First-principles data

r2SCAN meta-GGA predicts that substitutional P on the C site at the Si core of the Lomer edge dislocation in cubic SiC (F-43m) (Burgers vector 1/2⟨110⟩, line along ⟨110⟩, glide plane (001), core structure: 5/7 ring, one defect per 12.3 Å of line) (remark: the crystal between the cell's cores is strongly sheared) has a nearest-neighbour distance of P in the bulk, charge state +1 of 2.15 Å and a Löwdin charge of P in the bulk, charge state +1 of -0.09 e.
DLPNO-CCSD(T)/CBS//B3LYP-D4 plus ωB97M-V/SMD solvation with no outer waters gives the formation of [Hf(C6H5O)(OH)5]²⁻ from [Hf(OH)6]²⁻ and C6H6O in aqueous solution with release of H2O (ligand, in any protonation state: phenolate) (remark: not checked against measurements, and ωB97M-V/SMD's mean absolute error on binding constants is 9.3 log units) a log_10 K (25 °C) of 2.9.
rev-vdW-DF2 gives the reaction Al(EtCp)Cl* → AlCl* + (EtCp)* on Al-terminated Ni2Al3(10-11) (remark: DFT didn't follow the whole path) a d_TS(Al-C), breaking bond of 2.25 Å, a transition-state imaginary-mode wavenumber with immobile slab atoms, sign dropped of 44 cm^-1, a net Bader charge of the adsorbate at the transition state of -0.70 e and a ZPE difference between transition state and initial state of 0.01 eV.
r2SCAN meta-GGA predicts that a Ga atom (bonded to 4 O; 3.20 Å from the defect) at interstitial H (charge -1; as a hydroxyl; nearest metals Zn at 2.4 Å, Ga at 2.5 Å, Ga at 2.6 Å, Zn at 2.7 Å and Ga at 3.0 Å) in amorphous gallium-zinc oxide (1:1 Ga:Zn) (remark: not checked against measurements; a learned potential made the glass; metals trap two of the electrons; includes a lasting rearrangement of the glass; without the cell's charged background, about 0.2 eV higher per unit of positive charge; with the core hole its sign may differ) has an initial-state Ga 1s core-level binding energy shift relative to the Ga average in the defect-free film of 0.22 eV and a defect-induced initial-state shift in the Ga 1s binding energy of the same atom of 0.00 eV.
HSE06 on r2SCAN geometries predicts that Sb-site-doped AlSb (F-43m) with 5.4×10²⁰ C atoms per cm³ (3.12% of that sublattice) (periodic dopant array, charge state q = 0, cell fixed to the undoped r2SCAN+rVV10 lattice, no SOC) (remark: not checked against measurements) has an impurity scattering potential for holes (rms matrix element times cell volume) at q = 0.51 Å⁻¹ and 0.21 eV from the valence band edge of 110 eV Å³.
ωB97M-V/SMD//B3LYP-D4 with 12 explicit outer waters plus a DLPNO-CCSD(T) correction found without them predicts that the reaction [Sn(C2H4NO2)(H2O)2]⁺(aq) ⇌ [Sn(C2H4NO2)(OH)(H2O)](aq) + H⁺(aq) (ligand, in any protonation state: glycinate) (remark: the same calculation in ωB97M-V/SMD missed its lab check; the method's mean absolute error on like measurements is 1.9 log units) has an acid ionization constant (pK_a) at 25 °C of 3.1.
r2SCAN meta-GGA predicts that the nitrogen-carbon pair (N_O–C_O) in orthorhombic HfO2 (Pca21) (global-minimum configuration found for each charge state) (remark: its two charges lie on unlike sites or axes; not checked against measurements) has a (3+/+) transition level above the valence band of 2.05 eV, a d(E_T − E_V)/dp, +3/+1 level of -7 meV/GPa and a shift per unit pressure of the (+3/+1) trap depth measured from the conduction band edge, E_C − E_T of 18 meV/GPa.
RPBE on r2SCAN+rVV10 geometries predicts that the short-circuited Mo(110)/Pca2_1-Hf0.5Zr0.5O2(001)/Mo(110) heterostructure (8 cation planes thick, ordered alloy, bcc Mo strained to fit the film, abrupt single-domain model, polarization counted from cubic fluorite, with Ta in place of all the outermost cations and 1/2 O added for each outermost cation at its top interface, polarized toward the top interface) (remark: not checked against measurements) has a ΔΦ_Bn (top interface, vs. stoichiometric interface) of -0.15 eV.
GGA-PBEsol predicts that the band of the N-C stretch of CH2 bonded to C and N (mixed with the N-C stretch of CH3 bonded to N; 2 modes per cell) at the reacting site after the step O-H* + O-Hf(NEtMe)3* → (O)2Hf(NEtMe)2* + HNEtMe (earlier: Hf(NEtMe)4 binds at O-H and loses NEtMe as HNEtMe) on amorphous SiO2 surface model (OH coverage = 4.1 nm⁻²) (1.5 nm² per periodic cell) (remark: such values missed their lab check in r2SCAN+rVV10; one small patch, and a learned potential made the glass; the product may have lower forms) has an intensity-weighted mean harmonic frequency of 1160 cm^-1.
r2SCAN meta-GGA predicts that interstitial Ni at the threading edge (a-type) dislocation in GaN (P63mc) (Burgers vector 1/3⟨11-20⟩, line along [0001], glide plane (1-100), core structure: 8 ring, one defect per 10.4 Å of line) (remark: this method missed its lab check in Si; the clean core has a lower form, which was corrected for; the core shifts or is rebuilt, so it depends on the defects' spacing; an electronic state is unsure) has a segregation energy to the dislocation with E_F at VBM + 0.5 eV, sign chosen so that positive means attraction of 4.49 eV and a segregation energy to the dislocation with E_F at VBM + 2.03 eV, sign chosen so that positive means attraction of 5.27 eV.
PW6B95-D3(BJ)//ωB97X-D3(BJ) predicts that WBr5 + N2H4 → W(NH2NH)Br4 + HBr (gas-phase protonolysis) (remark: the same calculation in ωB97M-V missed its lab check on activation energies; strong spin-orbit coupling is left out) has an activation enthalpy at 298 K relative to the separated reactants on the doublet surface of -20.7 kJ/mol.
HSE06 on r2SCAN geometries predicts that an In atom (bonded to 6 O; 2.83 Å from the defect) at interstitial H (charge -1; as a hydroxyl; nearest metals In at 2.6 Å, In at 2.7 Å, In at 2.8 Å, In at 2.8 Å and In at 2.9 Å) in non-crystalline In2O3 (remark: such values missed their lab check, which had only other elements; a learned potential made the glass; metals trap two of the electrons, and in HSE06 such forms are almost never as stable as charge +1; includes a lasting rearrangement of the glass) has a C_Q (e²qQ/h) of ¹¹⁵In of -297 MHz.
rev-vdW-DF2 predicts that the reaction Si(CH3)2(N(C(CH3)(NCH(CH3)2))(CH(CH3)2))* → iPr-amd* + Si(CH3)2* on Co(0001) (iPr-amd: N,N'-diisopropylacetamidinate) has a d_TS(N-Si), breaking bond of 2.62 Å, a transition-state imaginary-mode wavenumber with immobile slab atoms, sign dropped of 165 cm^-1, a net Bader charge of the adsorbate at the transition state of -0.22 e and a ZPE difference between transition state and initial state of -0.05 eV.
r2SCAN+rVV10//rev-vdW-DF2 predicts that the reaction NiCp2* → Ni(cyclo[CCHCHCHCH])(Cp)* + H* on Ni/Si-terminated NiSi(111) precovered with 3.9 I per nm² (1.54 nm² cell) (remark: the same calculation in rev-vdW-DF2 missed its lab check on clean surfaces' barriers) has a barrier height from the adsorbed reactant to the transition state of 0.79 eV and a change in transition-state energy from the clean surface, with both energies relative to the gas of 0.45 eV.
HSE06 at r2SCAN's lattice gives the nitrogen-gallium pair (N_i–Ga_Al) in wurtzite AlN (charge +1, Cs symmetry, local vibrational mode: the only one, mainly a stretch of N-N) a harmonic vibrational frequency of 1590 cm^-1.
r2SCAN+rVV10 gives the reaction Ta-N + NH3 → Ta-NH2 + H-N of one molecule with one Ta-N bond in glassy Ta3N5 (one representative bond of length 2.06 Å between the attacked Ta (bound to 5 N) and the departing N (bound to 4 Ta, at 100°, 112° and 134° to the bond)) (remark: barely checked against measurements; a learned potential made the glass; other bonds change too; probably about 0.2 eV too low, to judge by coupled cluster on molecules; the search is unsure in glasses with a metal; includes the molecule's move from another atom, where it may react more easily; the attacked bond doesn't fully break) an E_a (from the molecule's lowest state next to the bond) of 1.58 eV.
optB88-vdW//rev-vdW-DF2 gives the reaction CHC(CF3)O* → CC(CF3)O* + H* on Ir(100) (remark: not checked against measurements) a reaction energy with each species adsorbed separately of 0.31 eV.
PBEsol on HSE06 geometries gives a beryllium dopant on an aluminum site (Be_Al) in α-Al2O3 (R-3c) (charge +2, spin 3/2, about C3 symmetry, nucleus: Al with 6 O at 1.85 to 1.97 Å, 1.92 Å from the atom with the most spin, mean of 3 alike) a site spin magnetisation (Voronoi-cell integration) of -0.003 electrons.
r2SCAN with HSE06 band edges predicts that manganese at an interstitial site (Mn_i) in tetragonal InAlP2 (P-4m2) (remark: a lower state may be missing; less sure for a partly filled d or f shell) has a (2+/+) double donor level above the valence band of 1.43 eV, a (2+/+) double donor level below the conduction band of 0.84 eV, a (+/0) donor level above the valence band of 1.96 eV and a (+/0) donor level below the conduction band of 0.31 eV.
PBEsol ΔSCF on r2SCAN+rVV10 geometries gives a C atom (bonded to 3 H and C; 2.3 Å above the adsorbate-free surface's top heavy atom) of intact adsorbed SiH2(NHtBu)2 on bare β-Si3N4(0001) (coverage 0.67 per nm²) (remark: not checked against measurements; the surface is metastable, as it has a lower form; partly dissociated, with a bond stretched by over 18%; at best metastable, as a reacted form is lower) a core-level C 1s binding-energy shift (relative to C bonded to 3 H and C in gaseous SiH2(NHtBu)2) of -0.52 eV.
r2SCAN meta-GGA gives the Cu_Rh-N_i pair in cubic Rh (Fm-3m) (108-site supercell, pair separation 2.03 Å, 4 common host neighbors, N coordinated by 5 Rh) a closest N-Rh contact of 1.97 Å.
r2SCAN on HSE06 geometries gives the phosphorus-nitrogen pair (P_In–N_P) in zincblende InP (charge +1, spin 1/2, about C3v symmetry, nucleus: In with 4 P at 2.54 to 2.61 Å, 7.05 Å from the atom with the most spin, mean of 3 alike) (remark: this charge is never the stable one; the isotropic part lacks core polarization; in a test radical the isotropic part was over 25% off the all-electron value) an indium-115 isotropic HFC constant of 18.7 MHz and an axial hyperfine parameter b for indium-115 (with A∥ = a + 2b) of 2.14 MHz.
optB88-vdW//rev-vdW-DF2 predicts that Hf(CH3NCH2)* → Hf* + CH3NCH2* on the Si-terminated HfSi(210) surface (b < c < a setting) (remark: this method puts whole depositions too far uphill) has a reaction energy with each species adsorbed separately of 1.11 eV.
harmonic transition-state theory on r2SCAN+rVV10//rev-vdW-DF2 gives AlCl2F* → AlCl2* + F* on an IrAl(110) slab (Al/Ir-terminated) with a preadsorbed F coverage of 11.7 nm⁻² (slab cell with a surface area of 1.02 nm²) (remark: the same calculation in rev-vdW-DF2 missed its lab check on clean surfaces' barriers; the layer has a lower arrangement that the search missed; the surface itself rearranges; the layer rearranges into a higher form than its reference, and a lower one may exist; may include a further rebuilding of the surface; any barrier to entering the layer is left out; only an estimate, as no saddle converged; may be too fast, as any rise to the separated fragments isn't counted) a common logarithm of the reaction probability per surface collision from the gas phase at 300 °C, layer blocking not included of -0.4.